Calculated properties

Formula, Symmetry, Method, Result
Pt₂RhRu, "Cm, #8", DFT (r2SCAN), unscreened Drude plasma frequency ħω_p 6.42 eV; minimum Drude plasma frequency over polarization directions 4.15 eV; quasi-static Q_LSPR (−ε1/ε2) at 633 nm 1.1; solar-weighted absorptance of an optically thick sample 18 %; visible transmittance T_vis at a film thickness of 10 nm 11 %; hyperbolic bandwidth 0.00 eV
Hg₃CsBr₇, "C2/m, #12", r²SCAN+rVV10 shifted to the HSE06 gap, direct-transition absorption onset at α = 1 × 10⁴ cm⁻¹ 2.95 eV; computed onset–gap separation (E_onset − E_gap) 0.21 eV; direct-transition absorption onset at α = 10 × 10⁴ cm⁻¹ 3.70 eV; coefficient of direct absorption for 589 nm light 0.00 per μm; theoretical maximum power conversion efficiency of a 0.5 μm thick solar cell from direct absorption 4.7 %
Bi₄Pt₃PdBa₂, "P-4m2, #115", r²SCAN+rVV10, real permittivity ε′ at 633 nm -1.7; imaginary part of the dielectric function at 633 nm 10
Mn₃Ba₈N₈, "C2/m, #12", DFT (r2SCAN), average Ba Bader charge 1.31 e; average Mn Bader charge 0.70 e; average N Bader charge -1.57 e
GaPdNi₂, "P4/mmm, #123", DFT (r2SCAN), gallium 4p occupation number per atom 2.3; centre of gravity of the occupied Ga 4p states with respect to the Fermi energy -4.19 eV
Pt₂Ru₃V₃, "Pmmm, #47", DFT (r2SCAN), magnetic polarization J 0.16 T; spin polarization P at the Fermi energy 29 %
Al₃PtIr₂Zr₃, "P-62m, #189", DFT (r2SCAN), unscreened Drude plasma frequency ħω_p 3.83 eV; minimum Drude plasma frequency over polarization directions 2.06 eV; lowest volume plasmon energy Ep 16.90 eV; solar-weighted absorptance of an optically thick sample 44 %; visible transmittance T_vis at a film thickness of 10 nm 17 %; hyperbolic bandwidth 0.00 eV
HfNaRbS₃, "C2/c, #15", r²SCAN+rVV10, computed E_gap 2.5 eV
TiNiTl₂O₆, "C2/m, #12", r²SCAN+U, mean combined spin moment of each Ni atom and the polarization it induces 2 Bohr magnetons
ZrPd6Cu5, Cmmm, DFT (r2SCAN), Zr 4d contribution to N(EF) in states per eV per Zr atom 0.49; Pd 4d contribution to N(EF) in states per eV per Pd atom 0.18; Cu 3d contribution to N(EF) in states per eV per Cu atom 0.14
LaRbSe₄, "P4/nbm, #125", hybrid DFT (HSE06), computed E_gap 1.6 eV
Sn₄Cu₄Pr₃, "Immm, #71", DFT (r2SCAN), real permittivity ε′ at 633 nm 7.7; imaginary part of the dielectric function at 633 nm 18